DFT (PBEsol) predicts that NaAlO2 (sodium metaaluminate) (space group No. 122) has a static permittivity of 6.8.

SevenNet-l3i5 (machine-learned potential) gives LuLaN2 (space group No. 166) a bulk modulus of 142 GPa.